a-HfO₂ (6.7 OH/nm²), reaction O-H* + HfCp(OMe)3 → O-Hf(OMe)3* + CpH (HfCp(OMe)3 = (cyclopentadienyl)trimethoxohafnium) at a full inhibitor layer of bis(dimethylamino)dimethylsilane (bound by SiMe2(NMe2)2 + H* → SiC4H12N* + C2H7N; 1.7 per nm²), 1.19 nm² cell by ωB97M-V//r²SCAN+rVV10 (remark: not checked against measurements; one patch of a glass that a learned potential made) → ΔE_TS (vs. separated reactants) 0.08 eV, transition-state energy relative to the adsorbed state 1.03 eV, TS energy on the inhibited surface relative to that on the uninhibited surface, each at its best site 1.59 eV, ΔE_rxn (separated reactants → adsorbed products) -2.10 eV, overall energy change of reaction from isolated reactants to isolated products -1.61 eV
amorphous Si₃N₄ with 4.3×10¹⁴ cm⁻² NH₂ and 4.3×10¹⁴ cm⁻² NH, reaction [C11H19O2]* + RuO4 → [C11H19O2]O2RuO2* at a full inhibitor layer of 2,2,6,6-tetramethyl-3,5-heptanedione (enol) (bound by Hthd + NH2* → C11H19O2* + NH3; 1.7 per nm²), less one molecule per cell,, 1.16 nm² cell by r²SCAN+rVV10 (remark: not checked against measurements; its edge-sharing tetrahedra may be unusually reactive; one patch of a glass that a learned potential made; the reference layer relaxed to a lower form; the slab has a lower form) → ΔE_TS (vs. separated reactants) -0.28 eV, transition-state energy relative to the adsorbed state 0.51 eV, ΔE_rxn (separated reactants → adsorbed products) -1.49 eV
a-Al₂O₃ (7.2 OH/nm²), reaction [CH3S]* + Mo(CO)6 → [CH3S]Mo(CO)5* + CO at a full inhibitor layer of methanethiol (bound by MeSH + OH* → CH3S* + H2O; 4.5 per nm²), less one molecule per cell,, 1.11 nm² cell by r²SCAN+rVV10 (remark: not checked against measurements; an unconfirmed saddle; one patch of a glass that a learned potential made; the slab has a lower form) → ΔE_TS (vs. separated reactants) 0.35 eV, transition-state energy relative to the adsorbed state 1.07 eV
amorphous SiO2 with 4.1 OH per nm², reaction O-H* + MoO2Cl2 → O-MoO2Cl* + HCl at a full inhibitor layer of (3-aminopropyl)triethoxysilane (bound by APTES + H* → SiC7H18NO2* + C2H6O; 1.4 per nm²), 1.45 nm² cell by ωB97M-V//r²SCAN+rVV10 (remark: not checked against measurements; an unconfirmed saddle; one patch of a glass that a learned potential made; the slab has a lower form) → ΔE_TS (vs. separated reactants) 0.02 eV, transition-state energy relative to the adsorbed state 1.04 eV
clean (110) surface of tungsten, reaction Hf(OtBu)4 → Hf(OtBu)3* + OtBu* (Hf(OtBu)4 = tetrakis(tert-butoxo)hafnium) at a full inhibitor layer of 3-hexyne (bound by hexyne → C6H9* + ½ H2; 3.4 per nm²), 1.48 nm² cell by rev-vdW-DF2//r²SCAN+rVV10 (remark: not checked against measurements; a surface atom is drawn up, over an unknown barrier; from a constrained structure, not a true saddle) → ΔE_TS (vs. separated reactants) 4.88 eV, transition-state energy relative to the adsorbed state 5.60 eV, TS energy on the inhibited surface relative to that on the uninhibited surface, each at its best site 7.11 eV
bare TiN(100), reaction Ru(chd)(CO)3 → C9H7O3Ru* + H* (by C-H scission, on the surface's metal atoms; Ru(chd)(CO)3 = tricarbonyl(1,3-cyclohexadiene)ruthenium) at a full inhibitor layer of butylphosphonic acid (bound by BuPO3H2 → PC4H10O3* + ½ H2; 5.6 per nm²), less one molecule per cell,, 1.78 nm² cell by r²SCAN+rVV10 (remark: not checked against measurements; from a constrained structure, not a true saddle) → ΔE_TS (vs. separated reactants) 3.05 eV, transition-state energy relative to the adsorbed state 3.64 eV, TS energy on the inhibited surface relative to that on the uninhibited surface, each at its best site 3.40 eV
bare Ru(0001), reaction CoCp(CO)2 → Co(C5H5)(CO)* + CO* (CoCp(CO)2 = dicarbonyl(cyclopentadienyl)cobalt) at a full inhibitor layer of (dimethylamino)trimethylsilane (bound by SiMe3(NMe2) → SiC5H14N* + ½ H2; 1.9 per nm²), 1.57 nm² cell by r²SCAN+rVV10 (remark: not checked against measurements; from a constrained structure, not a true saddle; the inhibitors move aside, over an unknown barrier; the top may be a constrained point on the way into the layer) → ΔE_TS (vs. separated reactants) 0.33 eV
Cu₂O(100) model of the Cu native oxide, with 5.6 bridging OH sites per nm², reaction [C4H9S]* + Ru(tmm)(CO)3 → [C4H9S]Ru(tmm)(CO)2* + CO (Ru(tmm)(CO)3 = tricarbonyl(trimethylenemethane)ruthenium) at a full inhibitor layer of butanethiol (bound by BuSH + OH* → C4H9S* + H2O; 5.6 per nm²), less one molecule per cell,, 1.43 nm² cell by HSE06-D3(BJ)//r²SCAN+rVV10 (remark: not checked against measurements; from a constrained structure, not a true saddle) → ΔE_TS (vs. separated reactants) 3.93 eV, transition-state energy relative to the adsorbed state 4.46 eV